Relaxed structures from a DFT study of randomly placed interstitial O atoms in Co2Si (Pnma); 3.1 per 100 lattice sites, begun with parallel moments

They can include metastable forms, forms that only their symmetry keeps from distorting, and reference structures, such as a clean host or a free molecule. Many lattices were held, and may come from another functional. Learned potentials proposed many of the starting structures, and made any amorphous part.

A periodic cell (128 Co, 6 O and 64 Si atoms, net moment 49.3 μB), relaxed in PBEsol with the lattice free:
198
Lattice="-9.737 -3.6848 -7.0508 -9.7483 3.6774 7.0702 0.0112 11.0482 -7.063" pbc="T T T"
Co -11.979 8.264 -12.114
Co -7.11 8.265 -12.107
Si -8.501 6.515 -11.495
Co -10.651 6.424 -11.013
O -7.32 5.523 -10.593
Co -9.065 4.547 -10.114
Co -13.754 8.279 -10.12
Co -8.891 8.27 -10.143
Si -11.279 4.595 -9.812
Si -11.201 8.279 -9.839
Si -6.286 8.284 -9.839
Co -12.366 6.459 -9.02
Co -7.522 6.563 -8.89
Co -2.623 10.022 -8.868
Co -9.953 10.044 -8.788
Co -9.919 -0.889 -8.565
Co -9.95 2.738 -8.59
Co -14.787 6.439 -8.589
Co -5.056 6.432 -8.602
Co -9.957 6.463 -8.575
Co -14.795 10.109 -8.602
Co -5.058 10.093 -8.58
Si -8.725 0.925 -7.82
Si -13.615 4.613 -7.794
Si -8.869 4.605 -7.796
Si -13.593 8.27 -7.817
Si -8.779 8.3 -7.789
Si -3.886 8.261 -7.79
Co -11.354 0.922 -7.516
Co -11.329 4.61 -7.493
Co -6.648 4.653 -7.537
Co -16.182 8.271 -7.534
Co -11.306 8.316 -7.504
Co -6.449 8.294 -7.502
Co -8.151 -0.904 -6.592
Co -13.018 2.771 -6.6
Co -8.224 2.768 -6.621
Co -13.006 6.438 -6.596
Co -3.287 6.416 -6.605
Co -8.144 6.452 -6.601
Co -17.877 10.133 -6.599
Co -13.085 10.133 -6.626
Co -7.972 10.086 -6.564
Co -3.27 10.107 -6.561
Si -10.736 -0.902 -6.324
Si -10.74 2.755 -6.315
Si -15.565 6.429 -6.322
Si -10.726 6.468 -6.293
Si -5.827 6.453 -6.318
Si -15.594 10.122 -6.323
Si -5.75 10.117 -6.281
Si -0.974 10.119 -6.291
Si -6.046 2.687 -6.148
Si -10.943 10.072 -6.123
Co -14.404 8.269 -5.558
Co -9.571 -2.734 -5.533
Co -9.567 0.919 -5.542
Co -14.424 4.599 -5.514
Co -9.584 4.617 -5.504
Co -9.541 8.339 -5.532
Co -4.652 8.269 -5.503
Co -4.624 4.667 -5.334
Co -7.118 4.52 -5.207
Co -16.834 8.196 -5.241
Co -11.984 0.933 -5.088
Co -7.147 0.892 -5.065
Co -16.852 4.593 -5.056
Co -12.011 4.595 -5.083
Co -11.994 8.255 -5.057
Co -2.242 8.275 -5.075
Co -11.972 11.996 -5.062
Co -2.196 4.585 -5.047
Co -7.076 8.261 -5.044
Co -7.049 11.971 -5.044
Si -8.5 6.535 -4.419
Si -13.058 -0.927 -4.274
Si -8.308 -0.948 -4.282
Si -8.303 2.75 -4.291
Si -3.393 2.747 -4.257
Si -13.174 2.758 -4.297
Si -18.028 6.425 -4.267
Si -13.189 6.426 -4.288
Si -3.306 6.443 -4.267
Si -13.074 10.146 -4.289
Si -8.251 10.111 -4.247
Si -3.406 10.115 -4.248
Co -10.609 -0.922 -4.023
Co -5.784 -0.908 -3.955
Co -15.469 2.749 -3.968
Co -10.599 2.76 -4.008
Co -15.486 6.444 -4.007
Co -10.653 6.434 -3.962
Co -0.839 6.441 -3.969
Co -5.541 6.503 -3.966
Co -5.69 10.113 -3.974
Co -15.299 10.172 -4.017
Co -5.709 2.762 -3.938
Co -10.555 10.112 -3.93
O -7.317 5.535 -3.513
Co -13.701 0.912 -3.092
Co -8.926 0.911 -3.137
Co -9.065 4.549 -3.063
Co -13.762 4.588 -3.085
Co -13.728 8.299 -3.135
Co -8.875 8.278 -3.054
Co -4.005 8.276 -3.057
Co -13.732 11.986 -3.069
Co -4.199 0.969 -3.02
Co -18.643 4.6 -3.05
Co -3.92 4.606 -3.036
Co -8.834 11.984 -3.041
Si -11.206 0.923 -2.802
Si -6.425 0.924 -2.764
Si -16.09 4.594 -2.779
Si -11.287 4.586 -2.807
Si -1.436 4.585 -2.768
Si -6.311 8.306 -2.759
Si -6.312 11.946 -2.796
Si -11.152 11.952 -2.756
Si -11.17 8.284 -2.748
Si -15.836 1.011 -2.567
Si -6.091 4.552 -2.621
Si -15.877 8.213 -2.641
Co -12.384 -0.938 -1.995
Co -7.509 -0.945 -1.976
Co -2.635 2.738 -1.963
Co -17.239 2.759 -1.968
Co -12.371 2.758 -1.999
Co -7.502 2.818 -2.03
Co -12.36 6.445 -1.986
Co -2.612 6.439 -1.957
Co -17.276 6.456 -2.01
Co -7.482 10.123 -1.971
Co -12.331 10.155 -1.987
Co -7.501 6.543 -1.807
Co -7.494 13.731 -1.822
Co -14.805 6.311 -1.691
Co -9.954 2.724 -1.548
Co -5.05 2.747 -1.495
Co -14.791 2.81 -1.507
Co -9.929 6.441 -1.524
Co -5.041 6.45 -1.518
Co -9.91 10.136 -1.511
Co -9.932 13.804 -1.488
Si -8.549 0.974 -0.955
Si -13.42 8.355 -0.933
Si -13.71 0.923 -0.761
Si -18.502 0.94 -0.725
Si -3.888 0.902 -0.711
Si -13.588 4.59 -0.736
Si -8.77 4.576 -0.747
Si -3.896 4.599 -0.715
Si -8.764 8.293 -0.735
Si -8.762 11.951 -0.707
Co -11.481 0.949 -0.483
Co -11.288 4.601 -0.486
Co -16.222 0.942 -0.394
Co -6.396 0.886 -0.435
Co -1.619 0.919 -0.385
Co -16.192 4.618 -0.439
Co -6.48 4.599 -0.439
Co -11.267 8.284 -0.428
Co -6.452 8.286 -0.435
Co -11.323 11.945 -0.418
O -9.739 -0.021 -0.029
O -14.602 7.372 0.006
Co -12.99 2.746 0.422
Co -8.138 2.716 0.405
Co -3.285 2.758 0.471
Co -12.873 6.404 0.461
Co -8.159 6.444 0.478
Co -8.142 10.109 0.462
Si -10.691 2.745 0.732
Si -5.846 2.744 0.756
Si -15.614 2.78 0.786
Si -10.638 6.452 0.764
Si -5.834 6.451 0.752
Si -10.742 10.108 0.792
Co -14.447 0.91 1.532
Co -14.418 4.619 1.543
Co -9.527 4.585 1.524
Co -4.665 4.609 1.523
Co -4.649 0.913 1.561
Co -9.531 8.289 1.567
Co -9.561 11.952 1.551
Co -9.533 0.926 1.692
Co -11.952 4.659 1.821
Co -7.101 4.703 1.848
Si -13.393 2.702 2.604
Si -8.388 2.689 2.601
Si -8.289 6.471 2.811
Co -10.497 2.716 3.114
Co -5.525 2.704 3.057
Co -10.602 6.407 3.097
O -7.225 3.679 3.538
O -12.227 3.686 3.557
Co -8.96 4.637 3.99
Si -11.058 4.672 4.505

A periodic cell (128 Co, 6 O and 64 Si atoms, net moment 50.3 μB), relaxed in PBEsol with the lattice free:
198
Lattice="4.8669 -11.041 0.0096 9.7423 7.3644 0.0154 0.0238 -0.0018 14.1058" pbc="T T T"
O 9.703 -7.348 0.045
O 9.777 1.873 0.034
O 4.917 0.026 0.068
Co 6.353 -8.276 0.466
Co 6.46 -4.615 0.465
Co 11.302 -4.624 0.489
Co 6.63 -0.98 0.493
Co 1.498 -0.899 0.497
Co 11.313 -0.907 0.482
Co 6.507 2.682 0.455
Co 11.514 2.819 0.576
Si 8.764 -4.595 0.744
Si 3.863 -8.289 0.787
Si 4.002 -4.584 0.772
Si 8.857 -0.942 0.772
Si 8.726 6.439 0.794
Si 3.676 -0.962 0.953
Si 3.624 2.726 0.984
Si 8.603 2.84 0.996
Co 5.016 -10.124 1.58
Co 5.053 -6.445 1.579
Co 9.932 -2.777 1.566
Co 5.08 -2.725 1.555
Co 9.946 4.591 1.589
Co 9.946 -6.359 1.746
Co 9.968 0.85 1.749
Co 5.07 1.052 1.738
Co 7.482 -6.433 2.019
Co 7.513 -2.767 2.001
Co 12.359 -2.764 2.022
Co 7.522 0.92 2.047
Co 2.628 -2.771 2.056
Co 2.585 0.893 2.051
Co 12.399 0.913 2.052
Co 7.509 4.634 2.068
Si 6.301 -8.275 2.801
Si 6.309 -4.583 2.777
Si 11.194 -4.579 2.825
Si 1.433 -0.939 2.818
Si 6.355 -0.932 2.817
Si 11.223 -0.92 2.809
Si 6.369 2.765 2.833
Si 11.216 2.753 2.864
Co 4.025 -8.291 3.095
Co 4.037 -4.602 3.086
Co 8.88 -4.592 3.067
Co 4.082 -0.921 3.127
Co 8.909 -0.924 3.1
Co 8.906 6.452 3.106
Co 4.061 2.773 3.158
Co 8.941 2.766 3.17
Co 5.717 -10.116 3.995
Co 5.723 -6.435 3.982
Co 10.618 -6.44 4.038
Co 5.725 -2.763 3.994
Co 10.57 -2.744 3.966
Co 5.743 0.921 4.031
Co 10.607 0.91 4.047
Co 10.602 4.599 4.027
Si 3.455 -6.432 4.287
Si 8.286 -6.432 4.293
Si 3.438 -2.765 4.279
Si 8.284 -2.751 4.278
Si 13.18 -2.755 4.309
Si 3.433 0.919 4.274
Si 8.313 0.912 4.311
Si 8.326 4.609 4.32
Co 7.104 -4.603 5.045
Co 2.277 -0.918 5.043
Co 7.137 -8.27 5.068
Co 2.272 -4.607 5.069
Co 12.014 -4.589 5.088
Co 7.128 -0.919 5.076
Co 12.027 -0.893 5.072
Co 7.15 2.762 5.095
Co 9.545 -4.666 5.363
Co 4.709 -8.266 5.515
Co 4.69 -4.619 5.502
Co 4.709 -0.909 5.517
Co 9.559 -0.943 5.538
Co 4.717 2.763 5.537
Co 9.592 6.443 5.517
Co 9.584 2.754 5.552
Si 10.951 -2.685 6.143
Si 5.878 -10.103 6.288
Si 5.883 -6.445 6.286
Si 10.731 -6.444 6.342
Si 5.797 -2.767 6.293
Si 5.889 0.92 6.318
Si 10.739 0.9 6.335
Si 10.747 4.589 6.308
Co 3.289 -6.448 6.586
Co 8.181 -6.416 6.604
Co 3.309 -2.774 6.566
Co 13.104 -2.751 6.629
Co 8.015 -2.729 6.58
Co 3.307 0.926 6.555
Co 8.17 0.908 6.601
Co 8.165 4.612 6.609
O 9.768 -3.678 7.074
Co 1.628 -0.915 7.417
Co 6.48 -8.271 7.494
Co 6.414 -4.611 7.486
Co 11.496 -4.639 7.538
Co 6.481 -0.931 7.496
Co 11.33 -0.942 7.521
Co 11.384 2.747 7.479
Co 6.481 2.763 7.506
Si 3.877 -8.26 7.806
Si 3.914 -4.619 7.787
Si 3.935 -0.921 7.752
Si 8.769 -0.928 7.799
Si 8.755 2.744 7.774
Si 3.917 2.777 7.773
Si 8.847 6.453 7.799
Si 8.566 -4.672 7.981
Co 5.084 0.922 8.537
Co 5.071 -10.092 8.582
Co 5.074 -6.464 8.587
Co 9.943 -6.426 8.582
Co 5.092 -2.767 8.566
Co 9.925 0.897 8.572
Co 9.914 4.565 8.556
Co 9.97 -2.678 8.78
Co 2.656 0.999 8.844
Co 2.653 -2.649 8.869
Co 7.489 -6.48 9.048
Co 7.523 -2.767 9.031
Co 7.507 0.916 9.023
Co 7.49 4.601 9.027
Co 12.387 -2.731 9.063
Co 12.388 0.943 9.054
Si 1.211 -0.938 9.586
Si 11 2.7 9.66
Si 6.312 -8.286 9.828
Si 6.411 -4.615 9.822
Si 11.21 -4.593 9.849
Si 6.401 -0.923 9.803
Si 11.229 -0.904 9.846
Si 6.303 2.777 9.791
Co 4.024 -8.275 10.123
Co 4.192 -4.652 10.1
Co 4.166 -1.023 10.083
Co 8.916 -0.927 10.137
Co 4.003 2.741 10.096
Co 8.828 2.768 10.095
Co 8.813 6.465 10.138
Co 8.928 -4.614 10.17
O 2.406 -3.66 10.586
O 2.436 -0.045 10.564
Co 5.74 0.917 10.935
Co 5.567 -10.082 11.049
Co 5.726 -6.438 11.032
Co 10.559 -6.427 11.006
Co 5.817 -2.77 11.014
Co 10.614 0.935 11.005
Co 10.446 4.718 11.024
Co 10.599 -2.753 11.082
Si 8.265 -6.455 11.326
Si 3.426 -6.449 11.33
Si 8.313 -2.773 11.343
Si 8.326 0.91 11.322
Si 8.222 4.634 11.332
Si 13.111 -2.748 11.358
Si 3.653 -2.755 11.513
Si 3.577 0.981 11.465
Co 7.068 -8.308 12.094
Co 7.139 -4.605 12.132
Co 11.983 -4.562 12.143
Co 7.158 -0.92 12.116
Co 12.008 -0.935 12.128
Co 7.126 2.785 12.067
Co 2.259 -4.682 12.307
Co 2.198 -1.046 12.277
Co 4.705 -0.958 12.441
Co 4.677 2.721 12.442
Co 9.537 2.845 12.39
Co 4.661 -8.285 12.564
Co 4.718 -4.595 12.564
Co 9.555 -4.621 12.604
Co 9.578 -0.908 12.581
Co 9.515 6.446 12.608
Si 6.046 0.971 13.123
Si 10.949 -6.373 13.198
Si 10.93 0.836 13.217
Si 5.775 -10.117 13.373
Si 5.795 -6.455 13.355
Si 5.885 -2.777 13.377
Si 10.719 -2.765 13.404
Si 10.709 4.6 13.413
Co 8.006 -6.405 13.645
Co 3.36 -6.431 13.703
Co 8.185 -2.76 13.659
Co 13.012 -2.752 13.691
Co 3.303 -2.738 13.726
Co 8.122 0.865 13.676
Co 3.142 0.985 13.683
Co 8.237 4.57 13.698

A periodic cell (128 Co, 6 O and 64 Si atoms, net moment 49.4 μB), relaxed in PBEsol with the lattice free:
198
Lattice="-9.7442 -7.3689 -0.0047 -9.7388 7.3618 -0.008 -0.0092 0.0031 -14.1234" pbc="T T T"
O -4.833 0.002 -14.125
O -9.723 3.687 -14.125
Co -8.183 -0.918 -13.757
Co -13.026 -4.623 -13.684
Co -8.172 -4.618 -13.696
Co -3.121 -0.977 -13.652
Co -17.909 -0.945 -13.669
Co -13.012 -0.93 -13.73
Co -13.097 2.749 -13.705
Co -7.985 2.728 -13.589
Si -10.729 -4.603 -13.403
Si -15.612 -0.918 -13.36
Si -10.727 -0.918 -13.407
Si -5.755 2.745 -13.393
Si -15.601 2.759 -13.407
Si -10.627 6.435 -13.378
Si -6.034 -0.982 -13.214
Si -10.93 2.722 -13.22
Co -9.548 -6.435 -12.591
Co -14.433 -2.78 -12.604
Co -9.573 -2.767 -12.618
Co -4.667 -2.745 -12.604
Co -14.45 0.915 -12.596
Co -9.541 0.974 -12.625
Co -4.622 1.001 -12.403
Co -9.512 4.658 -12.389
Co -7.137 -2.905 -12.306
Co -12.007 0.938 -12.282
Co -11.994 -2.744 -12.156
Co -16.871 0.913 -12.157
Co -7.077 0.912 -12.122
Co -2.207 0.932 -12.124
Co -11.966 4.584 -12.147
Co -7.087 4.596 -12.093
Si -8.437 -0.84 -11.565
Si -13.383 -0.994 -11.538
Si -13.168 2.763 -11.363
Si -13.136 -4.584 -11.345
Si -8.302 -4.641 -11.345
Si -18.012 -0.932 -11.343
Si -3.312 -0.92 -11.324
Si -8.285 2.753 -11.294
Co -10.607 -4.607 -11.092
Co -15.485 2.768 -11.059
Co -10.532 -0.965 -11.048
Co -15.521 -0.903 -11.022
Co -5.522 -0.879 -11.018
Co -10.586 2.719 -11.009
Co -5.695 2.778 -11.044
Co -10.58 6.432 -11.037
O -7.319 -1.853 -10.6
O -12.239 0.001 -10.55
Co -8.928 -6.466 -10.176
Co -9.053 -2.816 -10.15
Co -3.954 -2.765 -10.145
Co -13.753 -2.739 -10.145
Co -8.814 0.883 -10.137
Co -4 0.928 -10.102
Co -13.935 0.982 -10.117
Co -8.897 4.601 -10.088
Si -11.299 -2.78 -9.859
Si -6.315 0.937 -9.86
Si -1.468 0.915 -9.851
Si -16.156 0.931 -9.835
Si -11.191 4.584 -9.841
Si -6.289 4.602 -9.821
Si -6.11 -2.831 -9.669
Si -10.976 0.972 -9.641
Co -12.405 -4.608 -9.066
Co -7.515 -4.581 -9.054
Co -17.235 -0.957 -9.058
Co -12.365 2.731 -9.055
Co -7.479 2.777 -9.059
Co -2.617 -0.926 -9.038
Co -12.394 -1.012 -8.86
Co -7.495 -0.854 -8.88
Co -9.982 -4.54 -8.775
Co -14.826 -0.931 -8.573
Co -9.947 -0.93 -8.574
Co -5.045 -0.942 -8.588
Co -14.79 2.743 -8.589
Co -9.908 2.791 -8.575
Co -5.074 2.785 -8.61
Co -9.945 6.468 -8.594
Si -18.3 0.853 -7.996
Si -13.649 -2.764 -7.806
Si -8.787 -2.781 -7.791
Si -3.875 -2.771 -7.813
Si -13.637 0.914 -7.788
Si -8.773 0.926 -7.804
Si -3.976 0.931 -7.8
Si -8.756 4.642 -7.791
Co -11.321 -2.797 -7.498
Co -6.495 -2.782 -7.477
Co -16.149 0.918 -7.493
Co -11.37 0.919 -7.464
Co -6.448 0.933 -7.546
Co -1.757 0.886 -7.541
Co -11.335 4.609 -7.53
Co -6.471 4.618 -7.517
O -9.752 -5.528 -7.059
Co -8.129 2.775 -6.66
Co -13.093 -4.603 -6.625
Co -8.01 -4.572 -6.568
Co -17.913 -0.886 -6.606
Co -13.045 -0.923 -6.565
Co -8.177 -0.931 -6.595
Co -3.289 -0.92 -6.613
Co -13.028 2.763 -6.61
Si -15.623 -0.929 -6.288
Si -10.744 -0.945 -6.313
Si -5.853 -0.932 -6.344
Si -15.519 2.753 -6.3
Si -10.734 2.774 -6.34
Si -5.856 2.787 -6.323
Si -10.739 6.454 -6.333
Si -10.941 -4.544 -6.119
Co -4.693 0.915 -5.551
Co -9.582 4.637 -5.56
Co -9.551 -2.786 -5.52
Co -14.431 -2.744 -5.52
Co -4.692 -2.749 -5.526
Co -14.425 0.904 -5.507
Co -9.583 0.919 -5.549
Co -9.532 -6.519 -5.345
Co -7.123 0.846 -5.253
Co -7.122 -2.77 -5.067
Co -12.008 -2.725 -5.053
Co -12.021 0.904 -5.082
Co -2.247 0.911 -5.08
Co -12.01 4.615 -5.099
Co -7.113 4.594 -5.075
Co -16.836 0.908 -5.05
Si -8.518 2.835 -4.482
Si -13.094 -4.591 -4.3
Si -8.279 -4.604 -4.258
Si -18.013 -0.93 -4.285
Si -13.182 -0.917 -4.257
Si -8.302 -0.948 -4.294
Si -3.442 -0.927 -4.301
Si -13.19 2.756 -4.316
Co -15.461 -0.921 -3.982
Co -10.6 -0.917 -4.006
Co -5.756 -0.9 -4.036
Co -15.463 2.758 -3.992
Co -10.687 2.755 -4.037
Co -5.575 2.82 -4.016
Co -10.585 6.445 -4.001
Co -10.565 -4.602 -3.936
O -7.36 1.852 -3.53
Co -13.771 -2.767 -3.08
Co -8.901 -2.771 -3.075
Co -4.041 -2.767 -3.112
Co -13.782 0.92 -3.085
Co -9.09 0.853 -3.109
Co -3.989 0.935 -3.145
Co -8.902 4.602 -3.134
Co -8.89 -6.447 -3.046
Si -6.356 -2.763 -2.815
Si -11.18 -2.744 -2.788
Si -16.054 0.929 -2.783
Si -11.317 0.911 -2.81
Si -1.442 0.916 -2.777
Si -11.203 4.609 -2.822
Si -6.321 4.618 -2.787
Si -6.141 0.87 -2.659
Co -7.535 -0.897 -2.056
Co -12.33 -4.574 -2.011
Co -7.499 -4.606 -1.992
Co -17.215 -0.893 -2.014
Co -12.377 -0.934 -2.004
Co -2.624 -0.925 -2.015
Co -12.422 2.772 -2.031
Co -7.514 2.869 -1.828
Co -5.07 -1.029 -1.729
Co -10.002 2.711 -1.743
Co -14.796 -0.926 -1.552
Co -9.959 -0.942 -1.569
Co -14.824 2.737 -1.569
Co -5.045 2.741 -1.553
Co -9.928 6.415 -1.557
Co -9.909 -4.612 -1.537
Si -3.665 0.989 -0.943
Si -8.564 4.696 -0.922
Si -13.62 -2.779 -0.768
Si -8.756 -2.77 -0.778
Si -3.964 -2.788 -0.768
Si -13.636 0.907 -0.779
Si -8.859 0.924 -0.774
Si -8.753 -6.473 -0.746
Co -11.337 -2.773 -0.477
Co -6.439 -2.745 -0.495
Co -16.205 0.904 -0.467
Co -11.316 0.943 -0.483
Co -6.635 0.954 -0.473
Co -11.474 4.631 -0.509
Co -1.516 0.904 -0.447
Co -6.385 4.602 -0.429
